{"compound": "hexagonal Y3Pt2In3", "space_group": "P-62m", "method": "GGA-PBEsol", "V/N [Å^3/atom]": 23}